{"compound": "Sc2GaAlO6", "space_group": "P-6m2", "method": "DFT (LDA)", "theoretical minimum direct band gap [eV]": 3.312}